First-principles data

An O atom (bonded to 1 In, 1 Ga and 1 Zn; 3.98 Å from the defect) at an O vacancy holding one H (charge -1; as H on metal; the missing O was bonded to 2 In, 1 Ga and 1 Zn; nearest metals Zn at 1.8 Å, Ga at 2.0 Å, In at 2.2 Å, In at 2.6 Å and In at 3.3 Å) in amorphous multicomponent oxide with In, Ga and Zn cations in a mole ratio of 3:2:1 was studied in DFT (r2SCAN) (remark: such values missed their lab check; a learned potential made the glass; it may ionize in a larger cell; metals trap two of the electrons, and in HSE06 such forms are almost never as stable as charge +1; includes a lasting rearrangement of the glass), where its quadrupole coupling C_Q of ¹⁷O equals 6.56 MHz and its field-gradient asymmetry η equals 0.52. An O atom (bonded to 1 Ga and 3 Zn at 1.83 to 2.06 Å) in amorphous In-Ga-Zn oxide (In:Ga:Zn = 1:3:6) (defect-free, quenched sample 7) was studied in DFT (r2SCAN) (remark: such values missed their lab check; a learned potential made the glass), where its quadrupole coupling C_Q of ¹⁷O equals 2.83 MHz and its field-gradient asymmetry η equals 0.61. An O atom (bonded to 3 In; 3.16 Å from the defect) at an O vacancy with one H 2.2 Å away (charge -1; as H on metal; the missing O was bonded to 3 In and 1 Ga; the metals nearest to the vacant site are Ga at 1.6 Å, In at 2.2 Å, In at 2.5 Å, In at 2.5 Å and Ga at 3.4 Å) in amorphous multicomponent oxide with In, Ga and Zn cations in a mole ratio of 2:1:2 was studied in DFT (r2SCAN) (remark: such values missed their lab check; a learned potential made the glass; it may ionize in a larger cell; metals trap two of the electrons, and in HSE06 such forms are almost never as stable as charge +1), where its quadrupole coupling C_Q of ¹⁷O equals 5.68 MHz and its field-gradient asymmetry η equals 0.76. Within LAK on r2SCAN geometries, an O atom (bonded to 2 Ga and 1 Zn; 2.93 Å from the defect) at interstitial H (charge +1; as a hydroxyl; nearest metals Ga at 2.3 Å, Zn at 2.4 Å, Zn at 2.5 Å, Zn at 2.7 Å and Ga at 2.9 Å) in amorphous multicomponent oxide with In, Ga and Zn cations in a mole ratio of 1:3:2 (remark: such values missed their lab check; a learned potential made the glass; includes a lasting rearrangement of the glass) is found to have a quadrupole coupling C_Q of ¹⁷O of 4.21 MHz. Within DFT (r2SCAN), an O atom (bonded to 4 In at 2.13 to 2.28 Å) (the lower in coupling of 2 such) in amorphous In-Ga-Zn oxide (In:Ga:Zn = 10:1:1) (defect-free, quenched sample 6) (remark: such values missed their lab check; a learned potential made the glass) is found to have a quadrupole coupling C_Q of ¹⁷O of -1.82 MHz and a field-gradient asymmetry η of 0.46. Within HSE06 on r2SCAN geometries, an O atom (bonded to 1 Ga and 3 Zn at 1.89 to 2.29 Å) in amorphous gallium zinc oxide with an atomic Ga:Zn ratio of 1:2 (defect-free quenched configuration #4) (remark: such values missed their lab check; a learned potential made the glass) is found to have a quadrupole coupling C_Q of ¹⁷O of 2.96 MHz. Within DFT (r2SCAN), an O atom (bonded to 1 In and 2 Ga; 3.94 Å from the defect) at an O vacancy holding one H (charge +1; as H on metal; the missing O was bonded to 1 In and 2 Ga; nearest metals Ga at 1.7 Å, In at 2.1 Å, Ga at 2.3 Å, Ga at 3.2 Å and Ga at 3.4 Å) in amorphous indium gallium oxide with an atomic In:Ga ratio of 1:5 (remark: such values missed their lab check; a learned potential made the glass; the sign means little, as η is near 1) is found to have a quadrupole coupling C_Q of ¹⁷O of -4.83 MHz and a field-gradient asymmetry η of 0.96. An O atom (bonded to 3 Zn; to 1 In and 3 Zn without the defect; 1.69 Å from the defect) at interstitial H (charge -1; as a hydroxyl; nearest metals Zn at 2.5 Å, Zn at 2.6 Å, Zn at 2.6 Å, Zn at 2.7 Å and In at 2.7 Å) in amorphous In-Zn oxide (In:Zn = 1:5) was studied in DFT (r2SCAN) (remark: such values missed their lab check; a learned potential made the glass; it may ionize in a larger cell; metals trap two of the electrons, and in HSE06 such forms are almost never as stable as charge +1; includes a lasting rearrangement of the glass), where its quadrupole coupling C_Q of ¹⁷O equals 2.48 MHz and its field-gradient asymmetry η equals 0.66.